First-principles data

When V₂MgSe₃ (P6₃/mcm, no. 193) (gap: HSE06, wavelength: 589, thickness: 500) is calculated with r2SCAN+rVV10 with independent particles and HSE06's gap, the spread of the onset of absorption between polarisations is 0.05 eV, the absorption coefficient at 589 nm is 0.00 per μm, the limiting solar efficiency of a film 500 nm thick is 3.6 %, the electronic permittivity by independent particles is 6.87 and the Abbe number is 12.8.
We ran r2SCAN+rVV10 with independent particles and HSE06's gap on BaTlF₅ (P2₁2₁2₁, no. 19) (gap: HSE06, wavelength: 589, thickness: 500) and found that its spread of the onset of absorption between polarisations is 0.34 eV, its absorption coefficient at 589 nm is 0.00 per μm, its limiting solar efficiency of a film 500 nm thick is 0.0 %, its electronic permittivity by independent particles is 2.78 and its Abbe number is 42.4.
When Zr₂Cd₃CaNa₄O₁₀ (P1̄, no. 2) (gap: HSE06, wavelength: 589, thickness: 500) is calculated with r2SCAN with independent particles and HSE06's gap, the spread of the onset of absorption between polarisations is 0.37 eV, the absorption coefficient at 589 nm is 0.00 per μm, the limiting solar efficiency of a film 500 nm thick is 0.0 %, the electronic permittivity by independent particles is 3.68 and the Abbe number is 31.9.
When ThNI (P4/nmm, no. 129) (gap: G0W0, wavelength: 589, thickness: 500) is calculated with r2SCAN with independent particles and G0W0's gap, the spread of the onset of absorption between polarisations is 0.16 eV, the absorption coefficient at 589 nm is 0.00 per μm, the limiting solar efficiency of a film 500 nm thick is 0.0 %, the electronic permittivity by independent particles is 5.34 and the Abbe number is 26.8.
When Ba2Si(BF4)2F6 (P1) (gap: HSE06, wavelength: 258, thickness: 500) is calculated with r2SCAN with independent particles and HSE06's gap, the spread of the onset of absorption between polarisations is 0.23 eV, the absorption coefficient at 258 nm is 0.00 per μm, the limiting solar efficiency of a film 500 nm thick is 0.0 %, the electronic permittivity by independent particles is 2.06 and the Abbe number is 130.0.
We ran r2SCAN+U with independent particles and r2SCAN+U's gap on monoclinic V₂O₃ (gap: own, wavelength: 589, thickness: 500) and found that its spread of the onset of absorption between polarisations is 0.27 eV, its absorption coefficient at 589 nm is 13.30 per μm, its limiting solar efficiency of a film 500 nm thick is 23.1 % and its electronic permittivity by independent particles is 7.65.
When Nb₉O₂₅As (I4̄, no. 82) (gap: HSE06, wavelength: 589, thickness: 500) is calculated with r2SCAN with independent particles and HSE06's gap, the spread of the onset of absorption between polarisations is 0.01 eV, the absorption coefficient at 589 nm is 0.00 per μm, the limiting solar efficiency of a film 500 nm thick is 0.0 %, the electronic permittivity by independent particles is 4.72 and the Abbe number is 21.0.
When ScNaGeS₄ (C2/m, no. 12) (gap: G0W0, wavelength: 589, thickness: 500) is calculated with r2SCAN with independent particles and G0W0's gap, the spread of the onset of absorption between polarisations is 0.18 eV, the absorption coefficient at 589 nm is 0.00 per μm, the limiting solar efficiency of a film 500 nm thick is 0.8 %, the electronic permittivity by independent particles is 4.70 and the Abbe number is 18.0.
We ran r2SCAN with independent particles and HSE06's gap on Zn7Be5Si6O24 (P1) (gap: HSE06, wavelength: 266, thickness: 500) and found that its spread of the onset of absorption between polarisations is 0.28 eV, its absorption coefficient at 266 nm is 0.00 per μm, its limiting solar efficiency of a film 500 nm thick is 0.0 %, its electronic permittivity by independent particles is 2.75 and its Abbe number is 68.7.
When G-La₂Si₂O₇ (gap: HSE06, wavelength: 265, thickness: 500) is calculated with r2SCAN with independent particles and HSE06's gap, the spread of the onset of absorption between polarisations is 0.05 eV, the absorption coefficient at 265 nm is 0.00 per μm, the limiting solar efficiency of a film 500 nm thick is 0.0 %, the electronic permittivity by independent particles is 3.02 and the Abbe number is 59.8.
When ordered ZnTe₀.₅Se₀.₅ (P4̄m2, no. 115) (gap: G0W0, wavelength: 480, thickness: 500) is calculated with r2SCAN with independent particles and G0W0's gap, the spread of the onset of absorption between polarisations is 0.09 eV, the absorption coefficient at 480 nm is 3.32 per μm, the limiting solar efficiency of a film 500 nm thick is 15.1 % and the electronic permittivity by independent particles is 6.53.